First-principles data

Calculations on antiperovskite Ca<sub>3</sub>GeN with r²SCAN+rVV10 yield a density of 3.15 g/cc, a signed distance to the hull of all other phases (positive above) of -4 meV atom⁻¹, a cohesive energy (E<sub>coh</sub>) of 4.00 eV/atom and a total DOS at the Fermi energy of 0.59 per eV per atom.

With r2SCAN, we obtain for PdHg intermetallic in P4/nmm a density of 13.94 g/cc, a signed distance to the hull of all other phases (positive above) of 121 meV atom⁻¹, a cohesive energy (E<sub>coh</sub>) of 2.38 eV/atom and a total DOS at the Fermi energy of 0.35 per eV per atom. Experiment gives PdHg (potarite, tetragonal, P4/mmm) a density of 15.09 g/cm³ (from X-ray cell).

With r²SCAN+rVV10, we obtain for TiWO<sub>2</sub>F<sub>6</sub> in Amm2 a density of 5.15 g/cc, a signed distance to the hull of all other phases (positive above) of 18 meV atom⁻¹ and a cohesive energy (E<sub>coh</sub>) of 5.54 eV/atom.

With r2SCAN, we obtain for LiSc<sub>2</sub>O<sub>3</sub> (lithium scandium oxide) in Cmmm a density of 3.94 g/cc, a signed distance to the hull of all other phases (positive above) of 26 meV atom⁻¹, a cohesive energy (E<sub>coh</sub>) of 6.24 eV/atom and a total DOS at the Fermi energy of 0.21 per eV per atom.

Calculations on CuP2 in P21/c with r2SCAN yield a density of 4.35 g/cc, a signed distance to the hull of all other phases (positive above) of -23 meV atom⁻¹ and a cohesive energy (E<sub>coh</sub>) of 3.72 eV/atom. As measured, it has a density of 4.2 g/cm³.

Calculations on MgReC<sub>2</sub> (magnesium rhenium carbide) in R-3m with r2SCAN yield a density of 9.31 g/cc, a cohesive energy (E<sub>coh</sub>) of 5.71 eV/atom and a total DOS at the Fermi energy of 0.414 per eV per atom.

Calculations on HfZr2S in P-6m2 with r2SCAN yield a density of 7.80 g/cc, a signed distance to the hull of all other phases (positive above) of 51 meV atom⁻¹, a cohesive energy (E<sub>coh</sub>) of 6.06 eV/atom and a total DOS at the Fermi energy of 0.43 per eV per atom.

Calculations on CaRe<sub>2</sub>O<sub>8</sub> (calcium rhenium oxide) in I-4 with r2SCAN yield a density of 5.50 g/cc, a signed distance to the hull of all other phases (positive above) of 42 meV atom⁻¹ and a cohesive energy (E<sub>coh</sub>) of 5.76 eV/atom. Experiment gives CaRe2O8 (phase not stated) a density of 4.94 g/cm³.

Calculations on Cu<sub>3</sub>Ge<sub>4</sub>As<sub>7</sub> in R3 with r2SCAN yield a density of 5.54 g/cc, a signed distance to the hull of all other phases (positive above) of 20 meV atom⁻¹, a cohesive energy (E<sub>coh</sub>) of 3.41 eV/atom and a total DOS at the Fermi energy of 0.30 per eV per atom.

With r2SCAN, we obtain for CaNi3Zn2 in Cmmm a density of 6.61 g/cc, a signed distance to the hull of all other phases (positive above) of -16 meV atom⁻¹, a cohesive energy (E<sub>coh</sub>) of 3.42 eV/atom and a total DOS at the Fermi energy of 0.41 per eV per atom.

With PBE, we obtain for YPt<sub>2</sub>Al<sub>2</sub> intermetallic in I4/mmm a density of 9.43 g/cc, a signed distance to the hull of all other phases (positive above) of -11 meV atom⁻¹, a cohesive energy (E<sub>coh</sub>) of 5.54 eV/atom and a total DOS at the Fermi energy of 0.54 per eV per atom.

With r2SCAN, we obtain for YThGa<sub>4</sub> intermetallic in P6/mmm a density of 7.73 g/cc, a signed distance to the hull of all other phases (positive above) of 5 meV atom⁻¹, a cohesive energy (E<sub>coh</sub>) of 4.32 eV/atom and a total DOS at the Fermi energy of 0.35 per eV per atom.

With r2SCAN, we obtain for CaPdGe<sub>3</sub> (calcium palladium germanide) in I4mm a density of 6.11 g/cc, a signed distance to the hull of all other phases (positive above) of 44 meV atom⁻¹, a cohesive energy (E<sub>coh</sub>) of 4.06 eV/atom and a total DOS at the Fermi energy of 0.33 per eV per atom.

Calculations on AgAlS2 in R-3m with r²SCAN+rVV10 yield a density of 4.26 g/cc and a cohesive energy (E<sub>coh</sub>) of 4.12 eV/atom. When AgAlS2 (chalcopyrite, I-42d) is measured, the density is 3.94 g/cm³.

With r²SCAN+rVV10, we obtain for CsNbS<sub>2</sub> (cesium niobium sulfide) in P6<sub>3</sub>/mmc a density of 5.41 g/cc, a signed distance to the hull of all other phases (positive above) of 99 meV atom⁻¹ and a cohesive energy (E<sub>coh</sub>) of 4.76 eV/atom.

With r2SCAN, we obtain for AgCa2YS4 in Cmmm a density of 3.76 g/cc, a signed distance to the hull of all other phases (positive above) of 17 meV atom⁻¹ and a cohesive energy (E<sub>coh</sub>) of 4.87 eV/atom.

With r2SCAN, we obtain for antifluorite K<sub>2</sub>O in Fm-3m a density of 2.43 g/cc, a signed distance to the hull of all other phases (positive above) of -206 meV atom⁻¹ and a cohesive energy (E<sub>coh</sub>) of 2.68 eV/atom. Measurements on it find a density of 2.32 g/cm³ (cubic, 298 K) and a cohesive energy of 2.72 eV per atom (heats of formation).

Calculations on HfSnN<sub>2</sub> (hafnium tin nitride) in R3m with optB86b-vdW yield a density of 9.06 g/cc.

Calculations on NaBaAu<sub>4</sub> intermetallic in F-43m with r2SCAN yield a density of 11.63 g/cc, a signed distance to the hull of all other phases (positive above) of 93 meV atom⁻¹, a cohesive energy (E<sub>coh</sub>) of 3.31 eV/atom and a total DOS at the Fermi energy of 0.63 per eV per atom.

With r2SCAN, we obtain for Li<sub>2</sub>Cd<sub>2</sub>In intermetallic in R-3m a density of 6.06 g/cc, a signed distance to the hull of all other phases (positive above) of 62 meV atom⁻¹ and a total DOS at the Fermi energy of 0.25 per eV per atom.

Calculations on CaAlSi<sub>3</sub> (calcium aluminum silicide) in P3m1 with r2SCAN yield a density of 2.45 g/cc, a signed distance to the hull of all other phases (positive above) of 134 meV atom⁻¹, a cohesive energy (E<sub>coh</sub>) of 4.11 eV/atom and a total DOS at the Fermi energy of 0.22 per eV per atom.

Calculations on TlBi intermetallic in Pm-3m with r²SCAN+rVV10 yield a density of 11.37 g/cc, a signed distance to the hull of all other phases (positive above) of 124 meV atom⁻¹, a cohesive energy (E<sub>coh</sub>) of 2.33 eV/atom and a total DOS at the Fermi energy of 0.55 per eV per atom.

With r2SCAN, we obtain for NaAu in P63/mmc a density of 7.19 g/cc and a total DOS at the Fermi energy of 0.219 per eV per atom.

With r2SCAN, we obtain for KMo<sub>2</sub>S<sub>4</sub> (potassium molybdenum sulfide) in P-1 a density of 3.99 g/cc, a signed distance to the hull of all other phases (positive above) of -34 meV atom⁻¹ and a cohesive energy (E<sub>coh</sub>) of 4.49 eV/atom.